Calculated properties

Formula, Space group, Method, net spin moment [Bohr magnetons per atom]
orthorhombic LaMgFeH5, "Imm2, orthorhombic", DFT-r2SCAN, 0.00